DFT results

Task: estimate the PBEsol result for Cl substitution for Al at the coincidence-lattice interface between IrAl(110) and O-terminated α-quartz SiO<sub>2</sub>(0001) (one solute atom per 1.27 nm², matched at 10:6 surface cells, rotated by 0°, SiO2 strained by 1.4% and -0.6%) (remark: not checked against measurements; an idealized interface, with no sites tried inside the SiO2; the partner has distorted; the solute relaxes over 1 Å off that site).
Answer: lowest segregation energy, referenced to a substitutional site in bulk IrAl (negative values favour segregation) -3.20 eV

Q: What does r²SCAN give for Ir-site Ti at the [1-10] symmetric tilt Σ3 (112) grain boundary in CsCl-type IrAl (substituting on the most open Ir site, one solute atom per 0.88 nm²) (remark: not checked against measurements)?
A: The bulk-to-segregation-site energy difference for the solute, substitutional in bulk IrAl as reference (negative = exothermic segregation) is -0.36 eV.